Relaxed structures from a DFT study of Ti on In's site at the In core of the 30° Shockley partial in InP (F-43m)

They can include metastable forms and reference structures, such as a clean host or a free molecule. Learned potentials proposed many of the starting structures, and made any amorphous part.

The defect in the dipole's cell (In287P288Ti, net moment 1 μB), relaxed in r2SCAN:
576
Lattice="22.3452 -20.4671 0.9988 21.172 20.4671 -0.9253 0 0 16.707" pbc="T T T"
P 13.006 9.794 -0.406
In 27.55 7.219 -0.25
P 27.513 9.776 -0.254
In 15.434 10.637 -0.276
In 29.909 10.642 -0.338
P 15.464 13.199 -0.253
P 17.895 6.391 -0.227
P 25.143 6.375 -0.193
In 20.314 7.23 -0.191
P 20.284 9.786 -0.208
In 22.698 10.631 -0.202
P 22.698 13.188 -0.164
In 25.104 14.037 -0.198
In 17.885 14.056 -0.18
In 25.22 3.819 -0.13
P 17.953 16.617 -0.092
P 25.129 16.593 -0.116
In 20.377 17.478 -0.065
In 15.859 0.445 0.035
In 22.943 0.415 0.027
P 13.522 -0.479 0.141
In 27.999 -2.978 0.237
In 13.549 -3.034 0.295
P 30.534 -7.221 0.392
P 32.983 -3.726 0.369
In 11.176 -6.568 0.486
In 32.954 -6.309 0.483
P 11.227 -4.051 0.495
P 8.737 -7.283 0.622
In 6.345 -3.006 0.739
In 35.424 -2.878 0.821
P 6.391 -0.442 0.873
In 4.057 0.472 0.992
P 42.916 -0.427 1.082
In 40.507 0.432 1.135
P 35.635 -0.324 1.223
P 4.407 3.006 1.246
In 6.859 3.836 1.306
P 6.922 6.393 1.421
In 35.934 3.875 1.509
P 9.975 -0.636 1.632
P 35.972 6.429 1.557
In 9.36 7.211 1.617
P 11.893 2.924 1.718
P 33.528 3.119 1.703
In 31.149 7.284 1.707
P 31.131 9.831 1.734
In 11.796 10.68 1.663
In 14.303 3.829 1.845
P 14.245 6.387 1.764
P 28.764 6.386 1.832
P 16.654 9.791 1.822
In 26.312 10.627 1.841
In 28.829 3.825 1.896
P 21.525 6.379 1.905
In 16.669 7.233 1.851
In 23.938 7.224 1.896
P 23.904 9.781 1.883
In 19.073 10.641 1.877
P 19.088 13.2 1.912
P 26.305 13.184 1.876
In 21.503 14.051 1.931
P 31.264 -0.453 1.993
P 19.184 2.978 1.955
P 26.429 2.97 1.962
In 21.598 3.824 1.971
P 21.56 16.61 2.02
In 23.972 17.473 1.996
P 24.179 -0.44 2.113
In 12.245 0.412 2.145
In 19.349 0.428 2.136
In 26.581 0.416 2.077
In 21.93 -16.619 2.247
P 16.947 -0.425 2.186
P 19.524 -17.481 2.3
P 22.004 -14.06 2.336
In 24.419 -13.209 2.341
In 21.995 -6.391 2.34
P 21.929 -3.835 2.264
In 17.102 -2.979 2.3
In 24.343 -2.991 2.272
In 33.514 0.648 2.345
In 17.2 -13.193 2.398
P 24.444 -10.65 2.372
P 17.201 -10.638 2.428
In 19.609 -9.793 2.377
In 26.865 -9.805 2.417
P 19.583 -7.236 2.359
P 26.856 -7.247 2.386
In 14.752 -6.404 2.449
P 14.709 -3.846 2.41
P 29.233 -3.838 2.358
In 31.653 -2.95 2.396
In 29.279 -6.394 2.46
In 9.963 -3.101 2.478
P 31.728 -10.681 2.561
In 12.376 -9.822 2.568
P 12.357 -7.27 2.61
P 34.163 -7.211 2.599
In 7.533 -6.436 2.718
In 36.593 -6.377 2.815
P 7.56 -3.883 2.776
In 7.823 0.432 2.802
P 36.65 -3.812 2.898
In 39.101 -2.998 3.01
P 2.956 -0.433 3.093
In 0.561 0.439 3.144
P 39.365 -0.453 3.233
In 36.976 0.385 3.336
P 8.135 2.931 3.377
P 37.1 2.967 3.576
In 10.592 3.729 3.745
P 10.585 6.313 3.727
In 34.777 7.262 3.664
In 32.384 3.983 3.815
P 32.347 6.512 3.8
In 13.001 7.219 3.833
P 13.005 9.792 3.771
In 29.927 10.655 3.835
In 27.559 7.236 3.922
P 27.525 9.793 3.921
In 15.429 10.648 3.897
P 15.451 13.213 3.917
P 15.526 2.973 3.97
P 30.038 2.969 3.973
In 17.954 3.82 4.028
In 25.221 3.823 4.043
P 17.888 6.377 3.951
P 25.153 6.38 3.982
In 20.308 7.227 3.987
P 20.285 9.785 3.966
In 22.7 10.637 3.974
P 22.713 13.197 4.009
In 17.878 14.048 4.004
In 25.123 14.054 3.977
In 30.125 0.39 4.121
P 22.817 2.972 4.067
P 17.941 16.605 4.104
P 25.188 16.617 4.056
In 20.361 17.469 4.12
P 27.735 -0.45 4.205
P 20.585 -0.435 4.21
In 15.661 0.428 4.237
In 22.981 0.421 4.194
P 23.126 -17.473 4.334
In 25.547 -16.611 4.34
In 20.721 -2.987 4.347
In 18.317 -16.624 4.398
P 25.627 -14.054 4.434
In 20.796 -13.206 4.43
P 23.208 -7.24 4.436
P 18.319 -3.838 4.381
P 25.565 -3.844 4.38
In 27.985 -2.993 4.421
P 13.222 -0.434 4.37
P 18.389 -14.061 4.475
In 28.052 -13.207 4.501
P 20.813 -10.646 4.463
P 28.091 -10.645 4.517
In 16.001 -9.799 4.528
In 23.227 -9.798 4.457
P 15.975 -7.247 4.52
In 18.378 -6.393 4.45
In 25.628 -6.4 4.463
P 32.99 -3.726 4.544
In 13.475 -2.986 4.477
P 13.603 -10.66 4.623
In 30.519 -9.793 4.629
P 30.533 -7.221 4.568
In 11.114 -6.36 4.672
In 32.953 -6.309 4.659
P 11.058 -3.768 4.689
P 8.733 -7.257 4.798
In 6.431 -2.997 4.905
In 35.457 -2.961 5.011
P 6.73 -0.437 4.994
In 4.283 0.43 5.129
In 33.596 0.656 5.144
P 42.879 -0.439 5.286
In 40.491 0.435 5.364
P 4.443 2.984 5.41
P 35.846 -0.464 5.477
In 6.882 3.818 5.463
P 6.933 6.38 5.584
In 35.955 3.897 5.682
P 35.979 6.446 5.745
In 9.364 7.209 5.785
In 11.794 10.678 5.839
P 11.84 2.889 5.925
P 33.568 3.105 5.875
P 14.229 6.363 5.944
In 31.144 7.292 5.909
P 31.13 9.837 5.916
In 14.273 3.799 6.033
In 28.819 3.831 6.04
P 28.759 6.391 6.006
In 16.657 7.222 6.024
P 16.647 9.783 5.991
In 26.31 10.622 6.017
P 19.192 2.978 6.128
P 26.422 2.971 6.138
In 21.604 3.824 6.147
P 21.527 6.379 6.08
In 23.939 7.223 6.069
P 23.902 9.779 6.059
In 19.07 10.63 6.053
P 19.093 13.188 6.085
P 26.297 13.177 6.058
In 21.507 14.047 6.103
P 31.474 -0.379 6.196
P 21.572 16.606 6.187
In 23.981 17.48 6.155
P 16.97 -0.434 6.282
P 24.155 -0.443 6.308
In 19.365 0.427 6.271
In 26.548 0.417 6.283
In 21.921 -16.613 6.428
P 19.512 -17.475 6.477
P 22.001 -14.055 6.513
In 24.414 -13.197 6.52
P 24.446 -10.639 6.549
P 19.582 -7.234 6.544
In 21.994 -6.391 6.522
P 14.71 -3.856 6.535
P 21.926 -3.836 6.451
P 29.261 -3.814 6.532
In 17.102 -2.987 6.456
In 24.34 -2.993 6.454
In 17.208 -13.187 6.577
P 17.204 -10.632 6.613
In 19.612 -9.79 6.558
In 26.869 -9.795 6.597
P 26.867 -7.234 6.562
In 14.758 -6.412 6.607
In 29.291 -6.376 6.636
In 31.683 -2.905 6.572
In 12.102 0.405 6.565
P 31.729 -10.684 6.735
In 12.377 -9.828 6.704
P 12.36 -7.278 6.699
P 34.161 -7.215 6.776
In 7.526 -6.451 6.906
In 9.926 -3.101 6.918
In 36.595 -6.398 7.011
P 7.526 -3.903 6.997
P 36.647 -3.841 7.115
In 39.086 -2.989 7.2
P 3.006 -0.425 7.187
In 7.676 0.447 7.228
In 0.611 0.44 7.271
P 39.315 -0.438 7.456
In 36.926 0.458 7.601
P 8.089 2.966 7.58
P 9.93 -0.626 7.741
P 37.101 3.012 7.768
In 34.763 7.281 7.845
In 10.559 3.747 7.942
P 10.574 6.325 7.907
P 13.005 9.792 7.947
In 32.372 3.895 7.972
P 32.357 6.451 7.971
In 12.996 7.22 8.01
In 29.91 10.64 8.016
P 15.555 2.978 8.143
P 30.003 3.002 8.141
P 17.894 6.392 8.125
In 27.551 7.219 8.103
P 20.283 9.786 8.146
P 27.514 9.776 8.099
In 15.435 10.633 8.075
P 15.467 13.193 8.097
In 30.195 0.456 8.236
P 22.814 2.97 8.248
In 17.969 3.84 8.198
In 25.221 3.819 8.224
P 25.144 6.375 8.161
In 20.314 7.231 8.162
In 22.697 10.631 8.151
P 22.697 13.188 8.189
In 17.891 14.044 8.177
In 25.103 14.037 8.155
P 25.127 16.593 8.238
P 17.966 16.601 8.268
In 20.388 17.472 8.293
P 20.538 -0.43 8.396
P 27.799 -0.432 8.356
In 15.858 0.445 8.388
In 22.945 0.416 8.382
P 23.138 -17.471 8.5
In 25.56 -16.612 8.499
In 20.703 -2.982 8.525
P 13.521 -0.479 8.494
In 18.331 -16.615 8.586
P 25.632 -14.055 8.6
In 20.801 -13.203 8.611
P 20.819 -10.644 8.641
In 23.232 -9.795 8.637
P 23.216 -7.238 8.613
In 18.364 -6.387 8.63
In 25.635 -6.392 8.639
P 18.295 -3.83 8.561
P 25.579 -3.835 8.554
In 13.549 -3.035 8.648
In 27.999 -2.978 8.59
P 18.394 -14.055 8.655
In 28.06 -13.22 8.668
P 28.092 -10.654 8.691
In 15.986 -9.794 8.707
P 15.956 -7.236 8.702
P 30.529 -7.226 8.745
P 32.976 -3.739 8.724
P 13.576 -10.629 8.803
In 30.518 -9.799 8.804
In 11.177 -6.569 8.839
In 32.949 -6.319 8.837
P 11.226 -4.052 8.848
P 8.737 -7.284 8.975
In 6.344 -3.006 9.092
In 35.42 -2.932 9.194
P 6.391 -0.442 9.227
In 4.057 0.471 9.348
P 42.968 -0.438 9.448
In 40.576 0.43 9.513
P 35.636 -0.402 9.634
P 4.406 3.006 9.6
In 6.858 3.835 9.66
P 6.921 6.391 9.775
In 35.933 3.888 9.884
P 35.972 6.438 9.916
P 9.974 -0.636 9.984
In 9.359 7.208 9.971
In 11.795 10.675 10.017
P 11.892 2.923 10.071
P 33.531 3.117 10.065
P 14.244 6.385 10.117
In 31.15 7.283 10.065
P 31.132 9.83 10.088
In 14.302 3.829 10.198
P 28.764 6.387 10.187
In 16.669 7.231 10.204
In 23.937 7.225 10.249
P 16.653 9.789 10.175
P 23.903 9.782 10.237
In 19.073 10.637 10.233
In 26.312 10.627 10.194
P 26.304 13.184 10.229
P 19.183 2.979 10.308
P 26.431 2.971 10.317
In 21.597 3.824 10.324
In 28.83 3.827 10.253
P 21.524 6.38 10.258
P 19.089 13.196 10.272
In 21.504 14.048 10.288
P 31.29 -0.443 10.363
In 26.587 0.417 10.436
P 21.563 16.606 10.38
In 23.974 17.471 10.353
P 16.946 -0.425 10.539
P 24.184 -0.438 10.468
In 12.244 0.411 10.497
In 19.348 0.429 10.489
In 21.937 -16.616 10.604
P 21.93 -3.834 10.618
In 24.344 -2.99 10.626
P 19.532 -17.479 10.654
P 22.007 -14.058 10.69
In 24.422 -13.208 10.695
P 24.446 -10.648 10.726
In 19.611 -9.791 10.731
P 19.584 -7.235 10.713
P 26.858 -7.245 10.739
In 21.996 -6.389 10.694
P 29.236 -3.835 10.711
In 17.102 -2.978 10.653
In 33.545 0.65 10.712
In 17.203 -13.192 10.754
P 17.203 -10.637 10.782
In 26.866 -9.804 10.771
In 14.752 -6.404 10.803
In 29.28 -6.392 10.814
P 14.708 -3.846 10.763
In 9.962 -3.101 10.831
In 31.656 -2.949 10.752
P 31.727 -10.684 10.915
In 12.377 -9.822 10.925
P 12.357 -7.27 10.965
P 34.163 -7.218 10.952
In 7.533 -6.435 11.071
P 7.559 -3.883 11.13
In 36.599 -6.403 11.175
In 7.823 0.431 11.156
P 36.664 -3.846 11.259
In 39.109 -3.008 11.362
P 2.969 -0.436 11.456
In 0.579 0.439 11.516
P 39.388 -0.462 11.581
In 37.003 0.376 11.695
P 8.135 2.931 11.731
P 37.103 2.958 11.934
In 34.78 7.26 12.027
In 10.592 3.727 12.099
P 10.584 6.311 12.082
P 13.005 9.789 12.126
In 32.388 3.981 12.178
P 32.349 6.51 12.157
In 13.001 7.216 12.187
In 29.926 10.657 12.188
P 15.526 2.973 12.324
P 30.04 2.972 12.33
P 17.887 6.377 12.305
P 25.152 6.381 12.335
In 20.307 7.226 12.341
In 27.557 7.237 12.275
P 20.285 9.784 12.323
P 27.524 9.794 12.274
In 15.431 10.639 12.254
In 22.7 10.636 12.329
P 15.455 13.201 12.279
In 25.123 14.053 12.332
P 22.816 2.973 12.42
In 17.954 3.82 12.381
In 25.219 3.824 12.396
P 22.714 13.196 12.365
In 17.877 14.05 12.363
P 25.189 16.616 12.413
In 22.979 0.421 12.545
In 30.144 0.395 12.488
P 17.938 16.608 12.465
In 20.359 17.468 12.477
P 20.584 -0.435 12.562
P 27.751 -0.446 12.563
In 15.66 0.428 12.59
P 23.128 -17.471 12.693
In 25.548 -16.61 12.696
P 18.318 -3.838 12.734
P 25.567 -3.842 12.733
In 20.721 -2.987 12.701
P 13.221 -0.434 12.724
In 18.322 -16.629 12.757
P 18.391 -14.064 12.829
P 25.628 -14.053 12.789
In 20.797 -13.207 12.784
P 20.814 -10.646 12.817
In 23.228 -9.798 12.811
P 23.209 -7.24 12.79
In 18.378 -6.393 12.804
In 25.63 -6.398 12.817
In 13.475 -2.985 12.83
In 27.988 -2.99 12.775
In 28.053 -13.207 12.855
P 28.091 -10.645 12.871
In 16.001 -9.799 12.882
P 15.975 -7.247 12.874
P 30.533 -7.221 12.921
P 32.988 -3.729 12.897
P 13.604 -10.661 12.98
In 30.518 -9.794 12.983
In 11.114 -6.36 13.026
In 32.954 -6.313 13.012
P 11.057 -3.767 13.042
P 8.732 -7.256 13.151
In 6.433 -2.997 13.26
In 35.454 -2.97 13.348
P 6.735 -0.437 13.35
In 4.289 0.43 13.491
In 33.664 0.64 13.535
P 42.87 -0.439 13.645
In 40.476 0.43 13.732
P 4.445 2.984 13.766
In 6.883 3.818 13.817
P 35.946 -0.496 13.871
P 6.933 6.381 13.938
In 35.972 3.872 14.065
P 35.985 6.43 14.101
In 9.363 7.209 14.139
P 33.577 3.098 14.233
In 11.793 10.677 14.193
P 11.841 2.889 14.279
P 14.23 6.363 14.299
In 31.141 7.295 14.261
P 16.648 9.781 14.35
P 31.128 9.839 14.269
In 14.273 3.799 14.387
In 28.816 3.833 14.394
P 21.527 6.378 14.433
P 28.757 6.393 14.359
In 16.657 7.22 14.38
In 23.939 7.222 14.423
P 23.902 9.778 14.413
In 19.07 10.631 14.408
In 26.31 10.622 14.371
P 19.093 13.19 14.442
P 26.298 13.177 14.412
P 19.191 2.978 14.482
P 26.419 2.971 14.49
In 21.603 3.823 14.5
In 21.507 14.048 14.458
P 21.571 16.607 14.543
In 23.98 17.48 14.51
P 16.968 -0.434 14.636
P 31.505 -0.375 14.556
In 19.364 0.427 14.623
In 26.544 0.417 14.632
P 24.152 -0.443 14.658
P 19.508 -17.478 14.841
In 21.916 -16.613 14.786
P 21.926 -3.837 14.804
In 17.102 -2.987 14.809
In 24.34 -2.993 14.807
P 22 -14.055 14.868
In 17.208 -13.188 14.93
In 24.414 -13.197 14.874
P 24.447 -10.639 14.902
In 19.612 -9.791 14.911
P 19.582 -7.235 14.897
P 26.868 -7.233 14.916
In 21.994 -6.392 14.875
P 14.71 -3.856 14.889
P 29.263 -3.812 14.885
In 31.685 -2.904 14.928
In 12.103 0.405 14.919
P 17.204 -10.634 14.966
In 26.869 -9.794 14.951
In 14.758 -6.411 14.96
In 29.293 -6.375 14.99
P 31.728 -10.684 15.089
In 12.376 -9.826 15.058
P 12.36 -7.277 15.053
P 34.158 -7.218 15.13
In 7.527 -6.45 15.26
In 9.927 -3.1 15.271
In 36.592 -6.401 15.366
P 7.527 -3.903 15.351
P 36.637 -3.848 15.465
In 39.064 -2.967 15.549
P 2.998 -0.425 15.543
In 0.6 0.439 15.629
In 7.68 0.448 15.584
P 39.179 -0.398 15.782
Ti 36.86 0.427 15.934
P 8.091 2.967 15.934
P 9.932 -0.626 16.096
P 37.101 2.904 16.13
In 34.765 7.277 16.195
In 10.561 3.748 16.296
In 32.37 3.897 16.323
P 10.575 6.327 16.261
P 32.356 6.453 16.32
In 12.997 7.222 16.364
P 15.555 2.978 16.497
P 30.001 3 16.491
In 30.187 0.453 16.576
P 22.812 2.969 16.601
In 17.969 3.839 16.553
P 20.537 -0.43 16.748
P 27.791 -0.433 16.702
P 23.138 -17.472 16.855
In 18.304 -16.624 16.947
In 25.559 -16.611 16.853
P 18.295 -3.831 16.914
P 25.578 -3.837 16.908
In 20.703 -2.983 16.878
P 18.388 -14.062 17.008
P 25.632 -14.054 16.953
In 20.796 -13.208 16.964
In 28.061 -13.218 17.021
P 28.093 -10.652 17.045
P 20.817 -10.648 16.995
In 23.23 -9.797 16.99
P 23.215 -7.239 16.967
In 18.363 -6.388 16.983
In 25.634 -6.393 16.992
In 15.985 -9.794 17.059
P 15.955 -7.237 17.055
P 13.576 -10.632 17.155
In 30.519 -9.795 17.158
